Computed values

* α-gallium mononitride, Fe substitutional on Ga, in its lowest form at each charge: HSEsol (remark: not checked against measurements) lowest principal value of the elastic dipole (positive if it expands the crystal) (charge -1, Fermi level at the valence band top) 2.3 eV, middle principal value of the elastic dipole (positive if it expands the crystal) (charge -1, Fermi level at the valence band top) 3.4 eV, highest principal value of the elastic dipole (positive if it expands the crystal) (charge -1, Fermi level at the valence band top) 5.5 eV
* 4H-carborundum (P63mc, No. 186), W at an interstitial site, in its lowest form at each charge: HSE06 (remark: not checked against measurements) lowest principal value of the elastic dipole (positive if it expands the crystal) (charge +2, Fermi level at the valence band top) 16.4 eV, middle principal value of the elastic dipole (positive if it expands the crystal) (charge +2, Fermi level at the valence band top) 25.1 eV, highest principal value of the elastic dipole (positive if it expands the crystal) (charge +2, Fermi level at the valence band top) 25.5 eV
* bixbyite In2O3 (Ia-3), Ti on In's site next to interstitial O, in its lowest form at each charge: HSE06 (remark: the supercell may bias an open shell's anisotropy; not checked against measurements) lowest principal value of the elastic dipole (positive if it expands the crystal) (charge +2, Fermi level at the valence band top) 1.2 eV, middle principal value of the elastic dipole (positive if it expands the crystal) (charge +2, Fermi level at the valence band top) 2.7 eV, highest principal value of the elastic dipole (positive if it expands the crystal) (charge +2, Fermi level at the valence band top) 6.8 eV
* β-Ga2O3 (C2/m), F on O's site next to Mg on Ga's site, in its lowest form at each charge: DD-r2SCAN (remark: not checked against measurements) lowest principal value of the elastic dipole (positive if it expands the crystal) (charge 0) 3.1 eV, middle principal value of the elastic dipole (positive if it expands the crystal) (charge 0) 3.8 eV, highest principal value of the elastic dipole (positive if it expands the crystal) (charge 0) 5.5 eV
* InGaZnO4 (P2/m), Zn on Ga's site next to Zn on Ga's site, with its cations ordered, in its lowest form at each charge: HSE06 (remark: the supercell may bias an open shell's anisotropy; not checked against measurements) lowest principal value of the elastic dipole (positive if it expands the crystal) (charge -1, Fermi level at the valence band top) 4.5 eV, middle principal value of the elastic dipole (positive if it expands the crystal) (charge -1, Fermi level at the valence band top) 6.3 eV, highest principal value of the elastic dipole (positive if it expands the crystal) (charge -1, Fermi level at the valence band top) 10.8 eV
* HfZrO4 (Pc), Ge on Hf's site, an ordered alloy, in its lowest form at each charge: DD-r2SCAN (remark: the supercell may bias an open shell's anisotropy; not checked against measurements) lowest principal value of the elastic dipole (positive if it expands the crystal) (charge +1, Fermi level at the valence band top) -6.5 eV, middle principal value of the elastic dipole (positive if it expands the crystal) (charge +1, Fermi level at the valence band top) -1.2 eV, highest principal value of the elastic dipole (positive if it expands the crystal) (charge +1, Fermi level at the valence band top) 6.1 eV
* θ-Al2O3 (C2/m), F on O's site next to a vacancy of Al, in its lowest form at each charge: DD-r2SCAN (remark: the supercell may bias an open shell's anisotropy; not checked against measurements) lowest principal value of the elastic dipole (positive if it expands the crystal) (charge 0) -11.5 eV, middle principal value of the elastic dipole (positive if it expands the crystal) (charge 0) 1.0 eV, highest principal value of the elastic dipole (positive if it expands the crystal) (charge 0) 3.9 eV
* cubic zirconium(III) nitride, As-vacancy pair (As(N)–V(N)), in the lowest form on its migration path: r2SCAN (remark: a rival form or path lies close; not checked against measurements) lowest principal value of the elastic dipole (positive if it expands the crystal) 21.6 eV, middle principal value of the elastic dipole (positive if it expands the crystal) 27.0 eV, highest principal value of the elastic dipole (positive if it expands the crystal) 27.0 eV
* HfO2 (hafnium dioxide) (Pca21, No. 29), Si substitutional on Hf, in its lowest form at each charge: HSE06 (remark: the supercell may bias an open shell's anisotropy; not checked against measurements) lowest principal value of the elastic dipole (positive if it expands the crystal) (charge +1, Fermi level at the valence band top) -11.9 eV, middle principal value of the elastic dipole (positive if it expands the crystal) (charge +1, Fermi level at the valence band top) -2.4 eV, highest principal value of the elastic dipole (positive if it expands the crystal) (charge +1, Fermi level at the valence band top) 5.0 eV
* baddeleyite (zirconium oxide), Ir substitutional on Zr, in its lowest form at each charge: HSE06 (remark: the spin is unsure; the supercell may bias an open shell's anisotropy; not checked against measurements) lowest principal value of the elastic dipole (positive if it expands the crystal) (charge +1, Fermi level at the valence band top) -11.3 eV, middle principal value of the elastic dipole (positive if it expands the crystal) (charge +1, Fermi level at the valence band top) -1.5 eV, highest principal value of the elastic dipole (positive if it expands the crystal) (charge +1, Fermi level at the valence band top) 6.1 eV
* rocksalt magnesium monoxide, Ga at an interstitial site, in the lowest form on its migration path: r2SCAN (remark: a rival form or path lies close; not checked against measurements) lowest principal value of the elastic dipole (positive if it expands the crystal) (charge +1, Fermi level at the valence band top) 26.2 eV, middle principal value of the elastic dipole (positive if it expands the crystal) (charge +1, Fermi level at the valence band top) 26.2 eV, highest principal value of the elastic dipole (positive if it expands the crystal) (charge +1, Fermi level at the valence band top) 39.7 eV
* wurtzite AlN (P63mc), C on N's site next to a vacancy of N, in the lowest form on its migration path: HSE06 (remark: a rival form or path lies close; not checked against measurements) lowest principal value of the elastic dipole (positive if it expands the crystal) (charge +2, Fermi level at the valence band top) 10.7 eV, middle principal value of the elastic dipole (positive if it expands the crystal) (charge +2, Fermi level at the valence band top) 11.1 eV, highest principal value of the elastic dipole (positive if it expands the crystal) (charge +2, Fermi level at the valence band top) 22.6 eV
* diamond cubic elemental silicon, As-Zn pair (As(Si)–Zn(Si)), in its lowest form at each charge: DD-r2SCAN (remark: the spin is unsure) lowest principal value of the elastic dipole (positive if it expands the crystal) (charge +1, Fermi level at the valence band top) 0.4 eV, middle principal value of the elastic dipole (positive if it expands the crystal) (charge +1, Fermi level at the valence band top) 0.4 eV, highest principal value of the elastic dipole (positive if it expands the crystal) (charge +1, Fermi level at the valence band top) 7.9 eV
* beta-trisilicon tetranitride, B substitutional on Si, in its lowest form at each charge: DD-r2SCAN (remark: not checked against measurements) lowest principal value of the elastic dipole (positive if it expands the crystal) (charge -1, Fermi level at the valence band top) -12.1 eV, middle principal value of the elastic dipole (positive if it expands the crystal) (charge -1, Fermi level at the valence band top) -11.2 eV, highest principal value of the elastic dipole (positive if it expands the crystal) (charge -1, Fermi level at the valence band top) -11.0 eV
* rutile germanium oxide (P42/mnm, No. 136), vacancy-vacancy pair (V(O)–V(O)), in its lowest form at each charge: HSE06 (remark: not checked against measurements) lowest principal value of the elastic dipole (positive if it expands the crystal) (charge 0) -7.3 eV, middle principal value of the elastic dipole (positive if it expands the crystal) (charge 0) 4.8 eV, highest principal value of the elastic dipole (positive if it expands the crystal) (charge 0) 10.0 eV
* Cu2O (dicopper oxide) (Pn-3m, No. 224), Mg substitutional on Cu, in its lowest form at each charge: DD-r2SCAN (remark: the supercell may bias an open shell's anisotropy; not checked against measurements) lowest principal value of the elastic dipole (positive if it expands the crystal) (charge 0) -8.9 eV, middle principal value of the elastic dipole (positive if it expands the crystal) (charge 0) -8.3 eV, highest principal value of the elastic dipole (positive if it expands the crystal) (charge 0) -6.1 eV
* rutile SnO2 (P42/mnm), vacancy of O next to a vacancy of Sn, in its lowest form at each charge: r2SCAN (remark: the supercell may bias an open shell's anisotropy; not checked against measurements) lowest principal value of the elastic dipole (positive if it expands the crystal) (charge -1, Fermi level at the valence band top) -0.7 eV, middle principal value of the elastic dipole (positive if it expands the crystal) (charge -1, Fermi level at the valence band top) 2.4 eV, highest principal value of the elastic dipole (positive if it expands the crystal) (charge -1, Fermi level at the valence band top) 16.5 eV
* alpha-quartz SiO2 (P3221), interstitial H, in the lowest form on its migration path: HSE06 (remark: a rival form or path lies close; not checked against measurements) lowest principal value of the elastic dipole (positive if it expands the crystal) (charge -1, Fermi level at the valence band top) -3.0 eV, middle principal value of the elastic dipole (positive if it expands the crystal) (charge -1, Fermi level at the valence band top) 5.8 eV, highest principal value of the elastic dipole (positive if it expands the crystal) (charge -1, Fermi level at the valence band top) 8.7 eV
* Si2N2O (Cmc21), Zn on Si's site, in its lowest form at each charge: DD-r2SCAN (remark: not checked against measurements) lowest principal value of the elastic dipole (positive if it expands the crystal) (charge -2, Fermi level at the valence band top) 9.2 eV, middle principal value of the elastic dipole (positive if it expands the crystal) (charge -2, Fermi level at the valence band top) 14.1 eV, highest principal value of the elastic dipole (positive if it expands the crystal) (charge -2, Fermi level at the valence band top) 18.6 eV
* B20 cobalt monosilicide (P213, No. 198), vanadium substitutional on Co: PBEsol (remark: not checked against measurements) lowest principal value of the elastic dipole (positive if it expands the crystal) 8.5 eV, middle principal value of the elastic dipole (positive if it expands the crystal) 8.5 eV, highest principal value of the elastic dipole (positive if it expands the crystal) 10.9 eV
* wurtzite zinc monoxide (P63mc, No. 186), Li substitutional on Zn, in its lowest form at each charge: DD-r2SCAN (remark: unreliable, as a carrier is only weakly bound; not checked against measurements) lowest principal value of the elastic dipole (positive if it expands the crystal) (charge 0) -5.3 eV, middle principal value of the elastic dipole (positive if it expands the crystal) (charge 0) -3.2 eV, highest principal value of the elastic dipole (positive if it expands the crystal) (charge 0) -2.8 eV
* CaF2 (calcium difluoride) (Fm-3m, No. 225), P at an interstitial site, in the lowest form on its migration path: PBEsol (remark: a rival form or path lies close; not checked against measurements) lowest principal value of the elastic dipole (positive if it expands the crystal) (charge -1, Fermi level at the valence band top) 15.3 eV, middle principal value of the elastic dipole (positive if it expands the crystal) (charge -1, Fermi level at the valence band top) 17.8 eV, highest principal value of the elastic dipole (positive if it expands the crystal) (charge -1, Fermi level at the valence band top) 23.5 eV
* θ-copper dialuminide (I4/mcm, No. 140), Ir substitutional on Cu: RPBE (remark: not checked against measurements) lowest principal value of the elastic dipole (positive if it expands the crystal) 1.9 eV, middle principal value of the elastic dipole (positive if it expands the crystal) 1.9 eV, highest principal value of the elastic dipole (positive if it expands the crystal) 2.2 eV
* zincblende zinc(II) sulfide (F-43m, No. 216), vacancy-H pair (V(S)–H(i)), in its lowest form at each charge: HSE06 (remark: not checked against measurements) lowest principal value of the elastic dipole (positive if it expands the crystal) (charge -1, Fermi level at the valence band top) -7.5 eV, middle principal value of the elastic dipole (positive if it expands the crystal) (charge -1, Fermi level at the valence band top) -7.3 eV, highest principal value of the elastic dipole (positive if it expands the crystal) (charge -1, Fermi level at the valence band top) -0.7 eV
* rhombohedral lanthanum aluminum oxide (R-3c, No. 167), vacancy-vacancy pair (V(La)–V(O)), in its lowest form at each charge: DD-r2SCAN (remark: rough, as the host's stress is far from linear; the supercell may bias an open shell's anisotropy; not checked against measurements) lowest principal value of the elastic dipole (positive if it expands the crystal) (charge 0) -3.0 eV, middle principal value of the elastic dipole (positive if it expands the crystal) (charge 0) -0.1 eV, highest principal value of the elastic dipole (positive if it expands the crystal) (charge 0) 1.8 eV
* diamond-cubic germanium (Fd-3m, No. 227), vanadium at an interstitial site, in the lowest form on its migration path: r2SCAN (remark: this method missed its lab check) lowest principal value of the elastic dipole (positive if it expands the crystal) (charge +1, Fermi level at the valence band top) 4.7 eV, middle principal value of the elastic dipole (positive if it expands the crystal) (charge +1, Fermi level at the valence band top) 6.0 eV, highest principal value of the elastic dipole (positive if it expands the crystal) (charge +1, Fermi level at the valence band top) 6.0 eV
* hexagonal La2O3 (P-3m1), N on O's site, in its lowest form at each charge: DD-r2SCAN (remark: the supercell may bias an open shell's anisotropy; not checked against measurements) lowest principal value of the elastic dipole (positive if it expands the crystal) (charge 0) 2.5 eV, middle principal value of the elastic dipole (positive if it expands the crystal) (charge 0) 3.1 eV, highest principal value of the elastic dipole (positive if it expands the crystal) (charge 0) 3.1 eV
* cubic indium monophosphide (F-43m, No. 216), N-vacancy pair (N(P)–V(In)), in its lowest form at each charge: HSE06 lowest principal value of the elastic dipole (positive if it expands the crystal) (charge -2, Fermi level at the valence band top) -16.1 eV, middle principal value of the elastic dipole (positive if it expands the crystal) (charge -2, Fermi level at the valence band top) -13.0 eV, highest principal value of the elastic dipole (positive if it expands the crystal) (charge -2, Fermi level at the valence band top) -6.7 eV
* alpha-cobalt metal, substitutional Fe atom: PBEsol (remark: the same calculation in RPBE missed its lab check) lowest principal value of the elastic dipole (positive if it expands the crystal) 0.8 eV, middle principal value of the elastic dipole (positive if it expands the crystal) 0.8 eV, highest principal value of the elastic dipole (positive if it expands the crystal) 2.2 eV
* CuAu-I ordered In0.5Ga0.5As (P-4m2, No. 115), Ti substitutional on Ga, an ordered alloy, in its lowest form at each charge: r2SCAN (remark: not checked against measurements) lowest principal value of the elastic dipole (positive if it expands the crystal) (charge +1, Fermi level at the valence band top) -0.6 eV, middle principal value of the elastic dipole (positive if it expands the crystal) (charge +1, Fermi level at the valence band top) 3.2 eV, highest principal value of the elastic dipole (positive if it expands the crystal) (charge +1, Fermi level at the valence band top) 3.2 eV
* anatase (titanium(IV) oxide), Fe substitutional on Ti, in its lowest form at each charge: r2SCAN (remark: the supercell may bias an open shell's anisotropy; not checked against measurements) lowest principal value of the elastic dipole (positive if it expands the crystal) (charge -2, Fermi level at the valence band top) -0.4 eV, middle principal value of the elastic dipole (positive if it expands the crystal) (charge -2, Fermi level at the valence band top) 8.3 eV, highest principal value of the elastic dipole (positive if it expands the crystal) (charge -2, Fermi level at the valence band top) 8.3 eV
* zincblende Si0.5Ge0.5, O at an interstitial site, an ordered alloy, in its lowest form at each charge: HSE06 (remark: not checked against measurements) lowest principal value of the elastic dipole (positive if it expands the crystal) (charge 0) 2.4 eV, middle principal value of the elastic dipole (positive if it expands the crystal) (charge 0) 2.7 eV, highest principal value of the elastic dipole (positive if it expands the crystal) (charge 0) 15.8 eV